When cubic C1 Ca2 (space group Fm-3m, cubic) is calculated with RPA@r2SCAN, the enthalpy of formation is 0.27 eV atom⁻¹.

When tetragonal Al1 In2 (space group I4/mcm, tetragonal) is calculated with DFT (PBEsol), the enthalpy of formation is 0.08 eV atom⁻¹.

We ran DFT (PBEsol) on triclinic Al1 As2 Ga3 P1 Sb1 (space group P1, triclinic) and found that its enthalpy of formation is -0.29 eV atom⁻¹.

We ran hybrid DFT (HSE06) on CsNaK2I4 (space group P2/m) and found that its enthalpy of formation is -1.62 eV atom⁻¹.

When tetragonal Au3 Cu1 Hf2 (space group P4mm, tetragonal) is calculated with r2SCAN+D3(BJ), the enthalpy of formation is -0.48 eV atom⁻¹.

We ran r2SCAN+D3(BJ) on trigonal In1 S1 Sb1 Se2 (space group P3m1, trigonal) and found that its enthalpy of formation is -0.52 eV atom⁻¹.

We ran hybrid DFT (HSE06) on rhombohedral Cr1 Ru2 Si1 (space group R-3m, rhombohedral) and found that its enthalpy of formation is -0.64 eV atom⁻¹.

When tetragonal Ba2 Cl2 Mg1 S2 (space group I4/mmm, tetragonal) is calculated with SevenNet-0 (machine-learned potential), the enthalpy of formation is -2.09 eV atom⁻¹.

We ran hybrid DFT (HSE06) on tetragonal P1 Pd1 Ru1 (space group P4/nmm, tetragonal) (remark: doubtful: it includes the strain energy of another functional's geometry) and found that its enthalpy of formation is -0.66 eV atom⁻¹.

When tetragonal Ca2 Sr1 Zn1 (space group P4/mmm, tetragonal) is calculated with r2SCAN+rVV10, the enthalpy of formation is -0.09 eV atom⁻¹.

When tetragonal Ge2 Ta1 V2 Zr1 (space group P4mm, tetragonal) is calculated with hybrid DFT (HSE06), the enthalpy of formation is -0.68 eV atom⁻¹.

We ran PET-MAD-S 1.6 (machine-learned potential) on ScPdAg (space group Cmcm) and found that its enthalpy of formation is -0.62 eV atom⁻¹.

We ran hybrid DFT (HSE06) on InGa3PSb3 (space group Amm2) (remark: doubtful: it includes the strain energy of another functional's geometry) and found that its enthalpy of formation is -0.19 eV atom⁻¹.

We ran DFT (PBEsol) on orthorhombic Ba1 Cu1 In1 Sn2 (space group Imm2, orthorhombic) and found that its enthalpy of formation is -0.44 eV atom⁻¹.

When cubic Ni1 Ru1 Zn1 Zr1 (space group F-43m, cubic) is calculated with optB88-vdW, the enthalpy of formation is -0.39 eV atom⁻¹.

We ran DFT (PBEsol) on tetragonal Rh1 Ru1 Si2 Sr1 (space group I-4m2, tetragonal) and found that its enthalpy of formation is -0.84 eV atom⁻¹.